Computed values

Crystal & System & Theory & Remark & Result \\
\hline
W (110), bare & reaction [CH3O3S]* + HfCl4 → Cl* + [CH3O3S]HfCl3* at a full inhibitor layer of methanesulfonic acid (bound by MeSO3H → CH3SO3* + ½ H2; 6.1 per nm²), less one molecule per cell,, supercell area of 1.48 nm² & r²SCAN+rVV10 & not checked against measurements & E(adsorbed products) − E(separated reactants) -0.61 eV \\
reaction TiCpCl2* + AlH(CH3)2Cl* → TiHCpCl2* + Al(CH3)2Cl* on Al-terminated Al3Ti(110) & - & rev-vdW-DF2 & this method puts whole depositions too far uphill; an adsorbate has partly split & ΔE_rxn (species adsorbed separately) 0.06 eV \\
amorphous Si3N4 with 4.3×10¹⁴ cm⁻² NH2 and 4.3×10¹⁴ cm⁻² NH & reaction N-H* + HfCl4 → N-HfCl3* + HCl at a full inhibitor layer of 1,2,4-triazole (bound by triazole + NH2* → C2H2N3* + NH3; 3.4 per nm²), less one molecule per cell,, supercell area of 1.16 nm² & r²SCAN+rVV10 & not checked against measurements; its edge-sharing tetrahedra may be unusually reactive; one patch of a glass that a learned potential made; the slab has a lower form & E(adsorbed products) − E(separated reactants) 0.27 eV; overall energy change of reaction from isolated reactants to isolated products 0.54 eV \\
elementary step *CH2NH → *CH2N + *H on tetragonal-phase MoSi2(110) with mixed Mo/Si termination & - & rev-vdW-DF2 & not checked against measurements & ΔE_rxn (species adsorbed separately) -0.03 eV \\
AlCl3F(ads) → AlCl3(ads) + F(ads) on Al-terminated γ-TiAl(110) & - & r²SCAN+rVV10//rev-vdW-DF2 & this method puts whole depositions too far uphill; the slab's lower magnetic state isn't used & ΔE_rxn (species adsorbed separately) 0.11 eV \\
otherwise H-covered Si(001)-2×1 & reaction PH2* + H* → PH* + H2(g) (elimination from an adsorbed fragment; the group's H leaves with the other site's H) at the two atoms of one dimer (Ge-PH2 and Ge-H), 2.36 nm² cell & r²SCAN+rVV10 & not checked against measurements; the path's product lies well above the lowest & ΔE_rxn (adsorbed products, before desorption) 2.05 eV \\
Ru (0001), bare & reaction Ti(NMe2)4 → C8H23N4Ti* + H* (by C-H scission; Ti(NMe2)4 = tetrakis(dimethylamido)titanium) at a full inhibitor layer of acetic acid (bound by AcOH → C2H3O2* + ½ H2; 7.6 per nm²), less one molecule per cell,, supercell area of 1.57 nm² & rev-vdW-DF2//r²SCAN+rVV10 & not checked against measurements; a product has no bond to the surface, and might desorb & E(adsorbed products) − E(separated reactants) 0.38 eV \\
the reaction Co(iPr-amd)2* + H* → Co(iPr-amd)* + HiPr-amd* on Al/Co-terminated CoAl(110) & HiPr-amd: N,N'-diisopropylacetamidine, iPr-amd: N,N'-diisopropylacetamidinate & r²SCAN+rVV10//rev-vdW-DF2 & this method puts whole depositions too far uphill; the energy of spin polarization is rev-vdW-DF2's; the program warned about an electronic state; the slab's lower magnetic state isn't used & ΔE_rxn (species adsorbed separately) -0.82 eV \\
otherwise clean Si(001)-2×1, with one P atom just under the site & reaction SiH2* → SiH* + H* (decomposition of an adsorbed fragment; the group's H moves to a surface Si atom that is bonded to its site) bridging neighbouring atoms of two dimers in one row (Si and Si), 2.36 nm² cell & r²SCAN+rVV10 & not checked against measurements & E_rxn 0.09 eV; reaction energy to the product, at the best site found -0.33 eV \\
Cl/Si(100)-(2×1) at one Cl per dimer atom & reaction Cl* + SiMe3(NMe2) → NMe2* + SiMe3Cl (SiMe3(NMe2) = (dimethylamino)trimethylsilane), supercell area of 1.18 nm² & ωB97M-V//r²SCAN+rVV10 & not checked against measurements & E(adsorbed products) − E(separated reactants) -0.65 eV; overall energy change of reaction from isolated reactants to isolated products -0.33 eV; desorption energy E_des of the gas-phase product 0.32 eV \\
borophosphosilicate glass with three B and two P to 14 Si (modelled as Si28B6P4O75) & reaction P=O + NH3 → P(NH2)-OH of one molecule with one P=O bond, at one 1.45 Å bond picked for a low transition state, with the attacked P bonded to O at 1.45, O at 1.56, O at 1.57 and O at 1.58 Å, and the double bond's O to P at 1.45 Å, the 2nd of 2 such & r²SCAN on r²SCAN+rVV10 geometries & the same calculation in r2SCAN+rVV10 missed its lab check on reaction energies; the glass is a bond-switching model & reaction energy ΔE referenced to the isolated molecule and the bare glass, negative if favorable 0.56 eV \\
CH2NH(ads) → CH2N(ads) + H(ads) on Si-terminated IrSi(011) (axes b < a < c) & - & optB88-vdW//rev-vdW-DF2 & not checked against measurements & ΔE_rxn (species adsorbed separately) 0.42 eV \\
CN(a) → C(a) + N(a) over the Si/Ti-terminated Ti5Si3(0001) facet & - & RPBE//rev-vdW-DF2 & not checked against measurements; the program warned about an electronic state & ΔE_rxn (species adsorbed separately) -0.98 eV \\
splitting of adsorbed O2 into 2 adsorbed oxygen atoms on the rhodium (111) surface carrying 6.0 CO species per square nanometer & A = 1.01 nm² & RPBE//rev-vdW-DF2 & not checked against measurements & ΔE_rxn (species adsorbed separately) -2.14 eV \\
bare Cu(111) & reaction H2 → H* + H*, 0.88 nm² cell & optB88-vdW//r²SCAN+rVV10 & not checked against measurements & ΔE_r for forming the adsorbed products from the non-interacting reactants, with the surface annealed -0.28 eV \\
IrCl(CO)3* + AlH3* -> Ir(CO)3* + AlH3Cl* on Al/Ir-terminated IrAl (110) & - & optB88-vdW//rev-vdW-DF2 & this method puts whole depositions too far uphill; a bond is so stretched that an adsorbate may be little more than its pieces & ΔE_rxn (species adsorbed separately) -1.11 eV \\